{"compound": "TlInSn2Br6", "space_group": "R3", "method": "r2SCAN+rVV10", "hole mass (in the ab plane) [m_e]": 1.7, "hole mass (along c) [m_e]": 8.9}
{"compound": "Ni₄YCaSi₄", "space_group": "P4/mmm, #123", "method": "r2SCAN meta-GGA", "mean interband ε2 from 800 to 2500 nm": 30}